Calculated properties

Q: What does r2SCAN+rVV10 give for a 3-layer stack of α-In2Se3-type Ga2Se3 (fourfold side down) in AbBcA BcCaB CaAbC stacking (sites lettered from the bottom, anions in capitals) (remark: not checked against measurements)?
A: The magnitude of the electrostatic potential step across a lone α-In2Se3-type Ga2Se3 layer on this lattice is 1.285 V.